antipolar orthorhombic (Pbca) HfO2 with Y on 12.5% of the cation sites, Ti on 6.25% of the cation sites and compensating vacancies on 3.12% of the O sites, stress-free, one quasi-random Hf26Y4Ti2O62 cell by HSE06 on r2SCAN+rVV10 geometries (remark: not checked against measurements; the polar phase is strongly distorted) → highest filled level relative to the polar Pca21 phase's (aligned at the anions) -0.07 eV, lowest empty level relative to the polar Pca21 phase's (aligned at the anions) -0.28 eV
bare hexagonal-structure La₂O₃(0001) slab, band of the Hf-Cl stretch of Cl bonded to Hf and La (one mode per cell) at the reacting site after the step HfCl4 → HfCl3* + Cl*, 1.2 nm² supercell by r2SCAN+rVV10 (remark: such values missed their lab check in r2SCAN+rVV10; other bonds also changed, which the equation doesn't show; the product may have lower forms) → harmonic wavenumber 311 cm-1
Ir [Fm-3m], randomly placed Mo atoms on Ir sites, 5.8 per 100 lattice sites, atoms at rest, averaged over directions by LDA + Kubo-Greenwood on PBEsol geometries (remark: spin-orbit coupling, which is left out, would probably raise it) → residual resistivity 10.7 μΩ cm, residual resistivity per defect concentration 1.9 μΩ cm per % of sites
Ru(10-10) with a terrace O density of 1.1 per nm², etch step *Ru + *O → RuO(g) (the Ru is an adatom, and takes O from the terrace), surface unit cell of 0.92 nm² by r2SCAN+rVV10 (remark: a structure isn't fully relaxed; its electronic state is in doubt; r2SCAN+rVV10's magnetism here may be an artefact) → zero-point correction to the activation barrier -0.03 eV
cubic TiN [Fm-3m, no. 225], gallium atom occupying a titanium lattice site by DFT-r2SCAN (remark: not checked against measurements) → solution energy (against bulk Ga and bulk Ti) 4.36 eV
AlN(10-10), with one NH2 on each top Al and one H on each top N, Hf atom (bonded to 4 N, and to N of the surface) of intact adsorbed Hf(NMe2)4, coverage 1.08 per nm² by PBEsol ΔSCF on r2SCAN+rVV10 geometries (remark: its lab check passed, but had no case like this; its calibration, in a metal, may not carry over; less sure for a transition metal in a compound) → core-level Hf 4f7/2 binding energy (from the vacuum level of the adsorbate-free surface, calibrated to one measured line) 18.60 eV
layered hexagonal (held flat) GaN with Zn on 16.7% of the cation sites and Si on 16.7% of the cation sites, clamped to the wurtzite phase's (0001) plane at -2% biaxial strain, one quasi-random Ga32Zn8Si8N48 cell by r2SCAN+rVV10 → volume per cation site 22.11 Å³, c/a ratio 1.738, mean in-plane stress (positive if tensile) -22.7 GPa
oxygen vacancy with an added hydrogen atom near the interface of monoclinic HfO₂(001) deposited on amorphous SiO₂, 2.5 Å from interface 1, on the monoclinic HfO₂ side by TASK (remark: one site in one model; a metastable level in HSE06; the passivant doesn't stay bonded at the defect; a nearby site is lower; a lower state of another sort isn't counted; its depth differs with its charge; the same calculation in HSE06 missed its lab check) → transition level above valence band of monoclinic HfO2 (+2/+1) 1.38 eV
α-cristobalite SiO₂(101) surface with 4.9 single silanol groups per nm², band of the O-H stretch of hydrogen-bonded OH bonded to Si (one mode per cell) at the reacting site after the step O-HfCl3* + H2S → O-HfCl2(SH)* + HCl (earlier: HfCl4 binds at O-H and loses Cl as HCl), 1.6 nm² supercell by rev-vdW-DF2 (remark: such values missed their lab check in r2SCAN+rVV10; the product may have lower forms) → harmonic wavenumber 3251 cm-1
monoclinic HfO2 [P21/c], C on O's site next to La on Hf's site, on the O site with 4 Hf neighbours at a mean 2.20 Å, net spin 1 μB at charge -2 and 0 μB at charge -3, in a metastable form at charge -3 by HISS (remark: the pair isn't bound at some charges; such barriers missed their lab check, and real ones can be far lower) → classical capture barrier from the configuration-coordinate curves (electron capture at charge -2) 0.21 eV, Marcus capture barrier (electron capture at charge -2) 0.19 eV
reaction MoO2(acac)2* → MoO2(CH3C(O)CC(CH3)O)(acac)* + H* on Mo(110) precovered with 24.0 B per nm², 1.75 nm² cell, acac: acetylacetonate by r2SCAN+rVV10//rev-vdW-DF2 (remark: the same calculation in rev-vdW-DF2 missed its lab check on clean surfaces' barriers; the barrier may be too high, as the path starts above the reactants' lowest state; the search may have missed a lower arrangement of the layer) → energy of the transition state relative to the gas-phase reactant -1.22 eV
GaN, complex of a calcium atom occupying a gallium lattice site and a scandium atom occupying a gallium lattice site, charge +1, spin 1, about Cs symmetry, nucleus: Sc with 4 N at 2.02 to 2.08 Å, part of the defect, 4.84 Å from the atom with the most spin by PBEsol on HSE06 geometries (remark: not checked against measurements) → quadrupole coupling eQVzz/h of ⁴⁵Sc 7.76 MHz
bare CoSi2(111), ending in a Si-Co-Si trilayer, surface Si atom (bonded to 3 Co and Si, and to Ni of the adsorbate; 0.1 Å above the adsorbate-free surface's top heavy atom) beside intact adsorbed NiCp2, coverage 0.91 per nm² by r2SCAN ΔSCF on r2SCAN+rVV10 geometries (remark: its lab check passed, but had no case like this; partly dissociated, with a bond stretched by over 18%) → core-level Si 2p3/2 binding energy (from the Fermi level, calibrated to one measured line) 98.86 eV, core-level Si 2p3/2 binding-energy shift (relative to the substrate's own line) -0.53 eV, initial-state part of the Si 2p3/2 shift (relative to the substrate's own line) -0.38 eV, final-state (screening) part of the Si 2p3/2 shift (relative to the substrate's own line) -0.15 eV
Mo→Ir substitution (Mo in place of Ir) at the Σ3 (112)[1-10] symmetric tilt GB in CsCl-structure IrAl, solute coverage of one atom per 0.88 nm² by RPBE (remark: not checked against measurements) → segregation energy from a substitutional site in bulk IrAl (negative if bound) (most stable site) 0.14 eV
4H-SiC, complex of a fluorine atom occupying a carbon lattice site and a carbon vacancy, both defects at cubic (k) sites of the C sublattice, net magnetic moment 0 μB at q = +1 and 1 μB at q = 0, not the lowest-energy form but a metastable one at q = +1 by HISS (remark: one vibration describes it poorly; such values missed their lab check) → Huang Rhys factor (charge +1, from the geometry of charge 0) 23, effective phonon energy (charge +1, along the +1/0 configuration coordinate) 30 meV, Huang Rhys factor (charge 0, from the geometry of charge +1) 15, effective phonon energy (charge 0, along the +1/0 configuration coordinate) 40 meV, emission width at 0 K (hole capture at charge 0) 0.34 eV
amorphous InGaZnO_x (In/Ga/Zn molar ratio 1/1/2), H atom (neighbours Ga at 1.66 Å (which has 4 O), In at 2.15 Å (4 O); nearest O at 2.37 and 2.50 Å) at an O vacancy with one H 2.2 Å away (charge -1; as H on metal; the missing O was bonded to 2 Ga and 1 Zn; the metals nearest to the vacant site are Ga at 1.6 Å, Zn at 1.7 Å, Ga at 2.7 Å, Zn at 3.1 Å and Zn at 3.2 Å) by DFT-r2SCAN (remark: such values missed their lab check, which had only other elements; a learned potential made the glass; metals trap two of the electrons, and in HSE06 such forms are almost never as stable as charge +1; includes a lasting rearrangement of the glass) → quadrupole coupling C_Q of ²H 0.048 MHz, field-gradient asymmetry η 0.47